DFT results

r2SCAN+U+rVV10 run on Br8CrK3Na3 in C2/m, monoclinic finished: effective mass of electrons = 5.20 m₀
r2SCAN+rVV10 run on PoS in P1 finished: effective mass of electrons = 0.50 m₀
r2SCAN run on Ti2FeNiBi2 in I-42d finished: effective mass of electrons = 1.60 m₀
r2SCAN run on vaesite (nickel disulfide) finished: effective mass of electrons = 1.80 m₀